Calculations on the rock-salt CdO (0 0 1) surface (t_film = 21.2 Å) with SOGGA yield a surface energy of 0.70 J/m^2. Experimentally, CdO (Fm-3m) has a mean surface energy of 0.5 J/m² (rough surface enthalpy from heat of dissolution of powder, heat of solution calorimetry).

Calculations on the orthorhombic Zr3Ir2NiZnAl2 (0 1 0) surface (Amm2, No. 38) (t_film = 18.3 Å) with MACE-MPA-0 (machine-learned potential) yield a surface energy of 1.99 J/m^2.